{"compound": "La₂Pd₃Ge₄Si", "space_group": "#115", "method": "DFT (r2SCAN)", "V/N [A^3/atom]": 19.5}
{"compound": "intermetallic TiCo₂Al₃", "space_group": "#123", "method": "DFT (r2SCAN)", "V/N [A^3/atom]": 12.9}
{"compound": "intermetallic MgTiIrPt", "space_group": "#119", "system": "Ir-193 Mossbauer data", "method": "DFT (r2SCAN)", "Ir Mössbauer isomer shift with respect to iridium metal [mm/s]": 0.72}
{"compound": "UPdGe (uranium palladium germanide)", "space_group": "#62", "method": "DFT (r2SCAN)", "bulk modulus K [GPa]": 102}
{"compound": "Ba₃FeTa₂O₉ (barium iron tantalum oxide)", "space_group": "#12", "method": "r2SCAN+U", "number of electrons in occupied 2p states per O atom": 5.1, "oxygen 2p band centre (filled states only, valence band top at zero) [eV]": -3.71}
{"compound": "Rb₂LiVSe₄ (rubidium lithium vanadium selenide)", "space_group": "#70", "method": "r2SCAN+rVV10", "energy above the convex hull [meV atom⁻¹]": 0.0, "E_coh per atom [eV atom⁻¹]": 3.62, "theoretical density [g cm⁻³]": 3.77}
{"compound": "Pt5Au", "space_group": "P4/mmm", "method": "DFT (r2SCAN)", "ratio of absorption cross-section to particle volume for a small sphere suspended in water at wavelengths of 400 to 700 nm [μm²/μm³]": 13, "ratio of absorption cross-section to particle volume for a small sphere suspended in water at wavelengths of 700 to 1350 nm [μm²/μm³]": 2.3}
{"compound": "AcMg4In2", "space_group": "R-3m", "method": "DFT (r2SCAN)", "average QTAIM atomic volume of Ac [Å³]": 30.8, "average QTAIM atomic volume of Mg [Å³]": 10.6, "average QTAIM atomic volume of In [Å³]": 55.9}
{"compound": "Li₂TlMnBr₆ (lithium thallium manganese bromide)", "space_group": "#148", "method": "r2SCAN+U+rVV10", "net magnetic moment μ [μB/atom]": 0.00}
{"compound": "Zr₅S₈ (zirconium sulfide)", "space_group": "#12", "method": "DFT (r2SCAN)", "bare conduction-electron plasma energy Ep [eV]": 2.56, "smallest principal value of unscreened ħω_p [eV]": 1.18, "lowest plasmon energy [eV]": 19.69, "solar absorptance αs (opaque) [%]": 65, "luminous transmittance of a 10 nm thick film [%]": 70, "bandwidth of hyperbolic dispersion [eV]": 0.12}
{"compound": "CsNa₃Pa₄O₁₂ (cesium sodium protactinium oxide)", "space_group": "#204", "method": "r2SCAN+SOC", "spin splitting ΔEVB [meV]": 0.00, "spin-splitting coefficient αVB [eV Å]": 0.00, "spin splitting of the conduction band [meV]": 0.00, "conduction-band spin-splitting coefficient α [eV Å]": 0.00}
{"compound": "intermetallic MoRh₆Ga", "space_group": "#123", "method": "DFT (r2SCAN)", "V/N [A^3/atom]": 13.9}
{"compound": "intermetallic Mg₅CrRh₆", "space_group": "#71", "method": "DFT (r2SCAN)", "shear modulus [GPa]": 72.1, "Young's modulus [GPa]": 184, "Poisson's ratio": 0.28, "theoretical density [g cm⁻³]": 7.56, "bulk modulus (K) [GPa]": 138, "universal anisotropy factor AU": 0.21}
{"compound": "ZnSn(SO₄)₃", "space_group": "#161", "method": "DFT (r2SCAN)", "E_form [eV atom⁻¹]": -1.50}
{"compound": "Cu₂Mg₃(AsO₄)₃", "space_group": "#15", "method": "r2SCAN+U", "maximum local spin magnetic moment μ_spin within a sphere [μB]": 0.71}
{"compound": "Ba₆PS₄", "space_group": "#63", "method": "r2SCAN+rVV10", "number of electrons in occupied 5p states per Ba atom": 6.0, "mean energy of the filled barium 5p states measured from the Fermi level [eV]": -14.24, "number of electrons in occupied 3p states per P atom": 4.9, "mean energy of the filled phosphorus 3p states measured from the Fermi level [eV]": -1.83, "number of electrons in occupied 3p states per S atom": 5.5, "mean energy of the filled sulfur 3p states measured from the Fermi level [eV]": -3.57}